r2SCAN predicts that VAuGa (P4/nmm) has a reflectivity for light of wavelength 450 nm of 55 %, a reflectivity for light of wavelength 550 nm of 54 %, a reflectivity for light of wavelength 633 nm of 53 % and a reflectivity for light of wavelength 650 nm of 53 %.
r2SCAN gives tetragonal Sc4TiAs5 (I4/m) a reflectivity for light of wavelength 450 nm of 43 %, a reflectivity for light of wavelength 550 nm of 44 %, a reflectivity for light of wavelength 633 nm of 43 % and a reflectivity for light of wavelength 650 nm of 42 %.
r2SCAN gives monoclinic La2PdPtAu (P2_1/m) a reflectivity for light of wavelength 450 nm of 45 %, a reflectivity for light of wavelength 550 nm of 46 %, a reflectivity for light of wavelength 633 nm of 47 % and a reflectivity for light of wavelength 650 nm of 47 %.
r2SCAN gives monoclinic Ba2AgIn2 (C2/m) a reflectivity for light of wavelength 450 nm of 47 %, a reflectivity for light of wavelength 550 nm of 45 %, a reflectivity for light of wavelength 633 nm of 50 % and a reflectivity for light of wavelength 650 nm of 51 %.
r2SCAN gives tetragonal La4In3Ga (P4/mmm) a reflectivity for light of wavelength 450 nm of 59 %, a reflectivity for light of wavelength 550 nm of 63 %, a reflectivity for light of wavelength 633 nm of 58 % and a reflectivity for light of wavelength 650 nm of 58 %.
r2SCAN predicts that Nb5N6 (P63/mcm) has a reflectivity for light of wavelength 450 nm of 45 %, a reflectivity for light of wavelength 550 nm of 48 %, a reflectivity for light of wavelength 633 nm of 49 % and a reflectivity for light of wavelength 650 nm of 50 %.
r2SCAN gives Ti2WZn (P4/mmm) a reflectivity for light of wavelength 450 nm of 56 %, a reflectivity for light of wavelength 550 nm of 50 %, a reflectivity for light of wavelength 633 nm of 52 % and a reflectivity for light of wavelength 650 nm of 52 %.
r2SCAN gives tetragonal BaEu2PtO5 (P-4b2) a reflectivity for light of wavelength 450 nm of 14 %, a reflectivity for light of wavelength 550 nm of 14 %, a reflectivity for light of wavelength 633 nm of 14 % and a reflectivity for light of wavelength 650 nm of 13 %.